- Cd3NiCr8O16 (#8): PBE+U highest spin moment of any atom 2.950 Bohr magnetons